First-principles data

At the optB88-vdW//rev-vdW-DF2 level, a layer of CH adsorbed on the silicon-terminated (021) face of ZrSi₂ (indexed with c < a < b) (slab area 0.92 × 10⁻¹⁴ cm² per cell) (remark: not checked against measurements) shows a mean formation energy per adsorbate (1.1 per nm², against CH4(g) and H2(g)) of 0.70 eV, a mean formation energy per adsorbate (4.4 per nm², against CH4(g) and H2(g)) of 0.87 eV and a mean formation energy per adsorbate (6.6 per nm², against CH4(g) and H2(g)) of 1.14 eV. According to PBEsol on rescaled r2SCAN geometries, H trapped at a vacancy in Au (Fm-3m) (H next to 3 Au, including the vacancy's formation, H taken from H2 gas) (remark: not checked against measurements) has a solution energy (without zero-point energy) of 1.00 eV and a solution energy (with zero-point energy from r2SCAN) of 1.02 eV. According to PBEsol ΔSCF on r2SCAN+rVV10 geometries, an O atom (in C2H5O; bonded to C, and to 3 Ru of the surface) of reacted MeCHO (turned into C2H5O (with H from the slab, on Ru)) on Ru(0001) slab with H adatoms in threefold fcc sites at full monolayer coverage (adsorbed at an areal density of 0.99/nm²) (remark: not checked against measurements; other products may be lower) has a core-level O 1s binding-energy shift (relative to O bonded to C in gaseous MeCHO, after adding the adsorbate-free surface's work function) of -1.97 eV. According to r2SCAN+rVV10, an m-Hf₀.₅Zr₀.₅O₂ (1̄11) slab in vacuum (P21/c, 6 cation layers) (Hf and Zr ordered on alternating planes, unpassivated) (remark: not checked against measurements) has a mean bond length of O bound to 2 cations (at the surface) of 1.98 Å, a mean Bader charge of O bound to 2 cations (at the surface) of -1.21 e, a mean bond length of O bound to 3 cations (at the surface) of 2.14 Å, a mean Bader charge of O bound to 3 cations (at the surface) of -1.33 e, a mean bond length of O bound to 4 cations (at the surface) of 2.19 Å and a mean Bader charge of O bound to 4 cations (at the surface) of -1.36 e. According to rev-vdW-DF2, dissociation of adsorbed CH into C and H adatoms on the Si-terminated NiSi₂(111) surface (remark: this method missed its lab check) has an activation barrier from the adsorbed reactant of 1.71 eV. At the HISS level, tellurium substituting for oxygen in monoclinic zirconium oxide (P2₁/c, No. 14) (at the O site with 4 Zr neighbors (average distance 2.21 Å), spin moment 1 μB in the +5 charge state and 0 μB in the +4 charge state, with the +4 charge state in a metastable structure) (remark: it has rearranged away from the named sites; one charge is never the lowest (negative U); an unsure charge correction; such values missed their lab check) shows a relaxation energy (charge +5, from the geometry of charge +4) of 0.99 eV, a Huang Rhys factor (charge +5, from the geometry of charge +4) of 30, an effective phonon energy (charge +5, along the +5/+4 configuration coordinate) of 27 meV, a relaxation energy (charge +4, from the geometry of charge +5) of 1.01 eV, a Huang Rhys factor (charge +4, from the geometry of charge +5) of 32 and an effective phonon energy (charge +4, along the +5/+4 configuration coordinate) of 26 meV. According to ωB97X-D3(BJ), gaseous ScCl2(SH)⁻ (doublet, anion of: dichloro(sulfanyl)scandium) has a Hirshfeld charge on the Sc atom of 0.17 e, a Hirshfeld charge on each Cl atom of -0.40 e, a Hirshfeld charge on the sulfanyl ligand of -0.38 e, a Hirshfeld spin population on the Sc atom of 0.95, a Hirshfeld spin population on each Cl atom of 0.02 and a Hirshfeld spin population on the sulfanyl ligand of 0.02. At the r²SCAN level, polar orthorhombic HfO₂ with Si substituting for 6.25% of the cations ((001)-oriented film at 0% biaxial strain, single Hf₃₀Si₂O₆₄ special quasirandom structure) (remark: not checked against measurements) shows a mean static permittivity (at fixed strain) of 24.4, a static permittivity normal to the film (at fixed strain) of 27.3, a mean optical permittivity of 4.61, a static permittivity along the long axis a (at fixed strain) of 18.7, a static permittivity along b (at fixed strain) of 27.0 and a static permittivity along the polar axis c (at fixed strain) of 27.3. According to HSE06 + one-dimensional multiphonon theory, a nitrogen self-interstitial in β-silicon nitride (net magnetization 1 μB (q = 0), 0 μB (q = -1), metastable geometry for q = 0) (remark: such values missed their lab check badly, and real capture can be far faster) has a direct multiphonon capture cross-section at 300 K (electron capture at charge 0) of 1.1e-23 cm², a direct multiphonon capture cross-section at 150 K (electron capture at charge 0) of 2.7e-24 cm², a direct multiphonon capture cross-section at 450 K (electron capture at charge 0) of 6.6e-23 cm², a direct multiphonon capture coefficient at 300 K (electron capture at charge 0) of 1.5e-16 cm³/s and an activation energy of the capture cross-section near 300 K (electron capture at charge 0) of 0.09 eV. At the PBEsol ΔSCF on r2SCAN+rVV10 geometries level, an N atom (bonded to 2 C and Hf) of intact adsorbed Hf(NMe2)4 on adsorbate-free Mo(110) (adsorbed at an areal density of 0.89/nm²) (remark: not checked against measurements; the hole is probably overscreened in this small cell; a charge-transfer final state, so the main line may lie higher) shows a core-level N 1s binding-energy shift (relative to N bonded to 2 C and Hf in gaseous Hf(NMe2)4, after adding the adsorbate-free surface's work function) of 0.04 eV. According to optB88-vdW//r2SCAN+rVV10, the reaction O-H* + Ru(tmm)(CO)3 → O-Ru(CO)3(tmm·H)* (Ru(tmm)(CO)3 = tricarbonyl(trimethylenemethane)ruthenium) at a full inhibitor layer of acetic acid (bound by AcOH + OH* → C2H3O2* + H2O; 3.4 per nm²) on amorphous WO₃ with 4.1 OH/nm² (model of the native oxide on W) (1.46 nm² of surface per supercell) (remark: not checked against measurements; one patch of a glass that a learned potential made) has a reaction energy (from the separated reactants to the adsorbed products) of 0.12 eV. According to scalar-relativistic Hartree-Fock, a free pair of neutral hafnium and iridium atoms (energies in the center-of-mass system, classical scattering by the repulsive branch of the lowest state identified) (remark: not checked against measurements) has a momentum-transfer cross section (at 100 eV) of 5.08 Å², a momentum-transfer cross section (at 300 eV) of 3.48 Å², a momentum-transfer cross section (at 1000 eV) of 2.13 Å² and a momentum-transfer cross section (at 3000 eV) of 1.27 Å². At the ωB97M-V//ωB97X-D3(BJ) level, the gas-phase dissociative ionization e⁻ + SiF2(NEtMe) → SiF(NEtMe) + F⁺ + 2 e⁻ (remark: not checked against measurements) shows a thermochemical threshold energy at 0 K of 21.75 eV. According to r²SCAN, Li on Ga's site next to interstitial Li in wurtzite GaN (P63mc) (charge -1, Cs symmetry, local vibrational mode: the 3rd highest of 9 found about its light atoms, mostly of atoms other than the defect's Li and Li, in a phonon gap) (remark: its lab check passed, but had no case like this; further local modes may be missing) has a harmonic wavenumber of 517 cm-1 and a harmonic wavenumber (⁶Li in place of ⁷Li at both of the defect's Li) of 518 cm-1. According to HSE06//r2SCAN+rVV10, the removal of one surface atom as SiH2(g) on Si₀.₅Ge₀.₅(100)-2×1 with one H per dimer atom, post-adsorption of 0.8 HCl/nm² (periodic surface cell, 1.23 nm² in area) (remark: not checked against measurements; a rebuilt layer, which a real surface needn't reach; an upper bound; one random arrangement of the alloy) has a removal energy (at the easiest site found, with any ligands taken from the surface) of 4.67 eV. According to optB88-vdW on rev-vdW-DF2 geometries, an ordered monolayer of the thiol C12H26S (R-SH → RS* + ½ H2, R = dodecyl) on bare Cu(111) substrate (molecular coverage 4.55 nm⁻², 1 per periodic cell) (remark: this kind of calculation missed its lab check; without the metal adatoms that real thiolates bind; such changes were mostly too negative; noisy by about 0.05 eV) has a change in work function on coating of -1.00 eV. At the ωB97M(2)//PBE0-D3(BJ) level, the gas-phase reaction Ga(OiPr) → Ga(OH) + propene (remark: not checked against measurements) shows an activation enthalpy at 298 K (one step) of 260.8 kJ/mol. At the LAK on r2SCAN geometries level, an O vacancy holding two H (charge +1; as two H on metals; the missing O was bonded to 4 Zn; nearest metals Zn at 1.8 Å, Zn at 2.1 Å, Zn at 2.5 Å, Zn at 2.8 Å and Ga at 3.4 Å) in amorphous multicomponent oxide with In, Ga and Zn cations in a mole ratio of 1:3:6 (remark: not checked against measurements; a learned potential made the glass; the structure isn't a minimum in HSE06; this form is never the stable one in HSE06) shows a standard deviation of the whole ESR pattern from In, Ga and H hyperfine splittings of 11.6 mT, a standard deviation of the whole ESR pattern from In, Ga and H hyperfine splittings (without the nucleus that adds most) of 7.9 mT and a participation ratio of the spin (as a share of a cell of about 150 atoms) of 0.061. According to HSE06 ΔSCF on r2SCAN+rVV10 geometries, an F atom (in F2Hf; bonded to Hf; one of 2 alike) of reacted HfF4 (split into F2Hf (on O) and 2 × F (on Si)) on dried amorphous SiO2, with strained, exposed Si and 1.4 free OH per nm² (coverage 0.69 per nm²) (remark: not checked against measurements; one small patch, and a learned potential made the glass; the surface is metastable, as it has a lower form; other products may be lower) has a core-level F 1s binding-energy shift (relative to F bonded to Hf in gaseous HfF4) of -1.70 eV. According to transition-state theory on r2SCAN+rVV10, a single cobalt adatom on a bare TiC(100) surface (remark: this method missed its lab check on barriers) has a rate per path of hopping in the easiest direction (25 °C) of 4.7e+10 s⁻¹ and a rate per path of hopping in the easiest direction (100 °C) of 1.2e+11 s⁻¹. According to CCSD(T)//ωB97X-D3(BJ), the gas-phase ion-pair formation e⁻ + Al(OMe)2 → Al(OMe)⁺ + OCH3⁻ + e⁻ (remark: not checked against measurements) has a thermochemical threshold energy at 0 K of 9.94 eV. According to optB88-vdW//rev-vdW-DF2, the reaction HN(CH3)2* → N(CH3)2* + H* on Al/Co-terminated CoAl(110) (remark: the same calculation in rev-vdW-DF2 missed its lab check) has an activation barrier from the adsorbed reactant of 1.00 eV and an energy of the transition state relative to the gas-phase reactant of -0.10 eV. At the HSE level, interstitial-type H defect near the interface of a monoclinic HfO₂(001) layer on non-crystalline SiO₂ (within amorphous SiO₂, 0.9 Å off interface 1, attached to 1 O in charge state q = +1, to 1 Si in charge state q = -1) (remark: one site in one model; one charge is only metastable; the H stays a proton, with its electrons on the stack's own atoms; this method missed its lab check) shows a transition level above valence band of monoclinic HfO2 (+1/0) of 5.91 eV, a transition level below conduction band of monoclinic HfO2 (+1/0) of -0.23 eV, a transition level above valence band of amorphous SiO2 (+1/0) of 6.45 eV and a transition level below conduction band of amorphous SiO2 (+1/0) of 1.02 eV. At the r2SCAN-D4/SMD//B3LYP-D4 level, the aqueous cleavage of the Ge-H bond of GeH(GeH3)2-H (a cluster model of germanium) by water (1 further explicit water, in pure water, direct path with no adduct) (remark: this method missed its lab check; the change with temperature is unreliable; ωB97M-V's barriers for Ge and SiGe are far above those from measured etch rates) shows a log10 of the Eyring rate per bond in s⁻¹ (80 °C, in pure water) of -18.1 and a log10 of the Eyring rate per bond in s⁻¹ (160 °C, in pure water) of -13.6. At the scalar-relativistic ωB97M-V level, an isolated pair of neutral F and Fe atoms (lowest electronic state found, relative to the separate atoms) (remark: not checked against measurements) shows an interaction energy (0.4 Å apart) of 943.1 eV, an interaction energy (0.45 Å apart) of 654.1 eV, an interaction energy (0.5 Å apart) of 460.0 eV, an interaction energy (0.6 Å apart) of 240.1 eV, an interaction energy (0.7 Å apart) of 134.9 eV and an interaction energy (0.8 Å apart) of 80.40 eV. At the r²SCAN level, monoclinic (P21/c) Hf0.5Zr0.5O2 with N on 1.56% of the anion sites and F on 1.56% of the anion sites (stress-free, Hf₁₆Zr₁₆O₆₂NF SQS supercell, one configuration) (remark: not checked against measurements) shows a shortest edge of the pseudocubic cell of 5.143 Å, a middle edge of the pseudocubic cell of 5.201 Å and a longest edge of the pseudocubic cell of 5.319 Å. According to scalar-relativistic MP2, an isolated pair of neutral S and Rh atoms (lowest electronic state found, classical scattering by the repulsive part of the potential, by centre-of-mass energy) (remark: not checked against measurements) has a momentum-transfer cross section (at 100 eV) of 3.60 Å², a momentum-transfer cross section (at 300 eV) of 2.32 Å², a momentum-transfer cross section (at 1000 eV) of 1.22 Å² and a momentum-transfer cross section (at 3000 eV) of 0.589 Å². At the r2SCAN+rVV10 level, wurtzite AlN with B on 4.17% of the cation sites and Y on 4.17% of the cation sites (stress-free, one quasi-random Al44B2Y2N48 cell) shows a mean Born effective charge of N (perpendicular to c) of -2.57 e and a mean Born effective charge of N (along c) of -2.71 e. At the harmonic transition-state theory on RPBE//rev-vdW-DF2 level, the reaction RhO(MeCp)* → RhO* + (MeCp)* on Rh(111) (remark: close to its periodic image, so may depend on the cell's size; DFT didn't follow the whole path) shows a log10 of the forward rate constant in s⁻¹ (200 °C) of -2.7, a log10 of the forward rate constant in s⁻¹ (300 °C) of -0.2, a log10 of the forward rate constant in s⁻¹ (400 °C) of 1.6 and a log10 of the backward rate constant in s⁻¹ (300 °C, per site at unit coverages) of 6.9. According to HSE06 on r2SCAN geometries, a Zn atom (bonded to 4 O; to 5 O without the defect; 2.18 Å from the defect) at an O vacancy holding two H (charge +2; as one H on metal and a hydroxyl; the missing O was bonded to 1 In and 3 Zn; nearest metals Zn at 1.7 Å, Zn at 2.2 Å, Zn at 2.2 Å, In at 2.5 Å and Zn at 3.0 Å) in amorphous multicomponent oxide with In, Ga and Zn cations in a mole ratio of 2:1:3 (remark: such values missed their lab check; a learned potential made the glass) has a quadrupole coupling C_Q of ⁶⁷Zn of -18.9 MHz. At the r²SCAN level, Ta-site Re in amorphous Ru₅₀Ta₅₀ (unweighted average over sites) (remark: this method missed its lab check; a learned potential made the glass; only 1 site gave a value; sites were chosen for an easy hop of the host's atom) shows an activation energy of the vacancy hop relative to Ta's own (barrier difference less binding) of 0.16 eV. At the HSE06 on r2SCAN geometries level, a Zn atom (bonded to 4 O; 3.83 Å from the defect) at an O vacancy holding one H (charge -1; as H on metal; the missing O was bonded to 1 Ga and 2 Zn; nearest metals Zn at 1.6 Å, Ga at 1.7 Å, Zn at 2.1 Å, Zn at 2.8 Å and Zn at 3.7 Å) in low-density a-InGaZnO₄ (ρ = 5.24 g/cm³) (remark: such values missed their lab check; a learned potential made the glass; it may ionize in a larger cell; metals trap two of the electrons, and in HSE06 such forms are almost never as stable as charge +1) shows a quadrupole coupling C_Q of ⁶⁷Zn of 22.0 MHz.